First-principles data

1. W$_2$MoSi$_6$ [C222], V$_\text{W}^{0}$, vs. pure elements, 36 atoms/cell: GGA-PBEsol ΔE$_f$ 2.4 eV
2. HfTiSi4 [Amm2], neutral Si vacancy (site 2 of 4), 30-atom cell, from the pure elements: MACE-MPA-0 (machine-learned potential) ΔE$_f$ 1.0 eV